Computed values

Co6MnTi (P4/mmm) / PBEsol / DOS near EF (about ±0.2 eV) 1.198 states/eV per atom / spin polarisation of the electronic states near the Fermi level 24.76 % / maximum local spin moment 1.602 μ_B
SeSn3Te2 (I4/mmm), in the unit cell of Ge3SeTe2 / r2SCAN / DOS near EF (about ±0.2 eV) 0.096 states/eV per atom
C4GeSi4Sn (Cm) / PBEsol / DOS near EF (about ±0.2 eV) 0.092 states/eV per atom
TiMoPtSi3 (Amm2) / mBEEF / DOS near EF (about ±0.2 eV) 0.501 states/eV per atom
CuInNi4 (F-43m) / LDA (VWN) / DOS near EF (about ±0.2 eV) 0.954 states/eV per atom
GeTiY (P4/nmm) / r2SCAN+SOC / DOS near EF (about ±0.2 eV) 0.931 states/eV per atom
GePdPtSi (Pm), under uniaxial strain of -2% in the [001] direction / AM05 / DOS near EF (about ±0.2 eV) 0.247 states/eV per atom
Y2Ru3Cu (R-3m), +2.4% biaxial strain in the (0001) plane / PBEsol / DOS near EF (about ±0.2 eV) 1.130 states/eV per atom / total energy per atom referenced to zero strain 17.96 meV atom⁻¹ / average of the two in-plane principal stresses (tension taken as positive) 6.738 GPa